Computed values

compound  symmetry  method  electron phonon coupling lambda  three lowest branches share of lambda [%]  superconducting temperature [K]  superconducting temperature anisotropic [K]  superconducting temperature by McMillan's formula [K]  superconducting temperature by Allen and Dynes formula [K]  experiment
TaNb2Sn  P42/mmc  PBEsol + SOC  1.36  31  14  14  13  15  TaNb2Sn (Pm-3n): superconducting temperature 16.4 K